| Compound | Case | Theory | Bader charge of Pb [e] | Shortest Pb-S distance [Å] | Shortest Pb-Ti distance [Å] |
|---|---|---|---|---|---|
| Pb adatom on a free-standing 1T-TiS2 monolayer containing a single top-layer S vacancy | adatom arriving from the upper side, at its relaxed position | r2SCAN+rVV10 | 0.59 | 2.78 | 3.23 |